DFT results

Calculations on Ti5Ta (P-62m) (+1.2% uniaxial strain along [0001]) with PBEsol+SOC yield a density of states within about 0.2 eV of the Fermi energy of 1.486 states/eV per atom, a strain-induced change in total energy of 1.120 meV atom⁻¹ and a σ (uniaxial, tension positive) of 1.807 GPa. Calculations on monoclinic CoNiF₅ (cobalt nickel fluoride) (C2/c) with PBE+U yield a volume of 13 Å3/atom. Calculations on orthorhombic Sr₂Bi₂S₇ (strontium bismuth sulfide) (Imma) (under 8 GPa) with DFT (r2SCAN) yield a volume of 24 Å3/atom. Calculations on FeInO4 (I41md) (on the lattice of FeAlO4) with HSE12s yield a net magnetization of 0.0 μ_B/atom. Calculations on orthorhombic strontium molybdate(IV) (SrMoO₃) (Imma) (+0.75% [001] uniaxial strain) with HSE12+SOC yield a calculated energy gap of 0.0 eV. Calculations on La4Zn4SiGe3 (C2) with DFT (PBEsol) yield an E_f of -0.7 eV atom⁻¹. Calculations on monoclinic Cu₄MnSi₂S₇ (C2) with DFT (PBEsol) yield a net magnetization of 0.4 μ_B/atom. With DFT (PBEsol), we obtain for a sheet of TiSSe (+2% uniaxial strain in its plane, at right angles to a shortest lattice vector) a calculated energy gap of 0.0 eV. With SevenNet-l3i5 (machine-learned potential), we obtain for Hf3Nb2Pt (Cmmm) a lowest optical phonon frequency at Γ (imaginary shown as negative) of 36.28 cm⁻¹. Calculations on BaPtTeS6 (P312) with DFT (r2SCAN) yield a bulk modulus K of 49 GPa. Calculations on orthorhombic NbMoSe₄ (niobium molybdenum selenide) (Cmm2) with r²SCAN+rVV10 yield an E_f of -0.9 eV atom⁻¹. Calculations on W3Pd2 (I4/mmm) (on the lattice of Nb3Pd2) with PBEsol+SOC yield a density of states within about 0.2 eV of the Fermi energy of 0.815 states/eV per atom.